DFT results

Al2InGaSe4, sheet; AM05 (remark: doubtful: it includes the strain energy of another functional's geometry); energy of mixing from In3GaSe4 and Al3GaSe4 as such sheets: -7.364 meV/atom